## CoGa2Al (space group Cmcm), (113) surface
r2SCAN results
surface energy: 1.3 J/m^2

## orthorhombic BaVO$_{3}$Cl(3 0 1) (space group #62)
r2SCAN results
surface energy: 0.5 J/m^2

## orthorhombic W$_{2}$Mo$_{2}$C$_{3}$(0 1 2) (space group #31)
r2SCAN results
surface energy: 3.1 J/m^2

## orthorhombic Zr$_{2}$Co$_{2}$Ga$_{3}$Al$_{7}$(0 0 1) (space group #28), without spin polarization
r2SCAN results
surface energy: 1.4 J/m^2